First-principles data

EuMnSi (Pnma) was studied in PBE, where its enthalpy of formation equals -0.32 eV atom⁻¹.
Ag2PbGeSe4 (I222, orthorhombic) was studied in r2SCAN+rVV10, where its enthalpy of formation equals -0.32 eV atom⁻¹.
NpPd2Ge2 (I4/mmm, tetragonal) (spin-restricted) was studied in r2SCAN, where its enthalpy of formation equals -0.22 eV atom⁻¹.
Within r2SCAN+rVV10, tolbachite (copper dichloride) (C2/m, monoclinic) is found to have an enthalpy of formation of -0.80 eV atom⁻¹. In experiments on it, the formation enthalpy is -220.1 kJ/mol, or -0.7604 eV/atom (298 K).
Within r2SCAN, strontium metaniobate (P-31m, trigonal) is found to have an enthalpy of formation of -3.10 eV atom⁻¹.
KFe2S2 (I4/mmm, tetragonal) was studied in LDA, where its enthalpy of formation equals -0.85 eV atom⁻¹.
KMnGaF7 (Imma, orthorhombic) was studied in r2SCAN+U, where its enthalpy of formation equals -2.93 eV atom⁻¹.
Within r2SCAN, Cs3V2O3(O2)F5 (P-1) is found to have an enthalpy of formation of -2.65 eV atom⁻¹.
Within r2SCAN, Ti2MoB6 (R-3m) is found to have an enthalpy of formation of -0.87 eV atom⁻¹.
Within r2SCAN+rVV10, BiCmCl6 (P-3, trigonal) is found to have an enthalpy of formation of -1.92 eV atom⁻¹.
Ta3Rh2Si3 (Cmcm, orthorhombic) was studied in PBE, where its enthalpy of formation equals -0.71 eV atom⁻¹.
AgBiO2 (P21/m, monoclinic) was studied in r2SCAN, where its enthalpy of formation equals -0.85 eV atom⁻¹.
Within r2SCAN+rVV10, ArThSn2O4 (P4/mmm, tetragonal) is found to have an enthalpy of formation of -2.23 eV atom⁻¹.
LiAg3Bi2O6 (P6322, hexagonal) was studied in r2SCAN, where its enthalpy of formation equals -0.88 eV atom⁻¹.
W3Re2Si3C (P63/mcm, hexagonal) was studied in r2SCAN, where its enthalpy of formation equals -0.05 eV atom⁻¹.
Cd3BeS4 (Pm, monoclinic) was studied in r2SCANh, where its enthalpy of formation equals -0.87 eV atom⁻¹.